First-principles data

According to r²SCAN, an extra Co atom in amorphous TiSi2O6 (charge +3, mean over cells' lowest sites) (remark: this method missed its lab check; a learned potential made the glass) has a minimum interatomic distance to Co of 1.72 angstrom.